Computed values

- monoclinic HfO<sub>2</sub> (#14), interstitial B, charge state +3, C1 symmetry: RPBE at r2SCAN's lattice (remark: the structure may be metastable in r2SCAN) average B–O bond length over 2 bonds to the defect B 1.454 Å
- alpha-quartz SiO<sub>2</sub> (#154), K-B pair (K<sub>i</sub>–B<sub>Si</sub>), charge state 0, C1 symmetry: r²SCAN (remark: the structure may be metastable in r2SCAN) average B–O bond length over 2 bonds to the defect B 1.432 Å, net integrated spin magnetization 0 μB